With r2SCAN+rVV10, we obtain for ordered LiIn0.5Ga0.5TeSe in C2 a magnetic moment per atom of 0.00 μB per atom.
Calculations on Al1 O4 V2 in P2_1/m with r2SCAN yield a magnetic moment per atom of 0.00 μB per atom.
Calculations on strontium sulphate (SrSO4) in P2_1/c with HSE06 yield a magnetic moment per atom of 0.00 μB per atom.
Calculations on Ca2 Ir3 Ni3 Sr1 in C2/m with r2SCAN yield a magnetic moment per atom of 0.00 μB per atom.
With r2SCAN+rVV10, we obtain for Bi2 Ge1 Te5 in P-1 a magnetic moment per atom of 0.00 μB per atom.
Calculations on Ir1 O6 W1 in P2_1/c with r2SCAN yield a magnetic moment per atom of 0.00 μB per atom.
With r2SCAN, we obtain for Ga1 Pd2 Sb1 in P2_1/c a magnetic moment per atom of 0.00 μB per atom.
With r2SCAN, we obtain for Al4 Mg5 Na2 P8 in P1 a magnetic moment per atom of 0.00 μB per atom.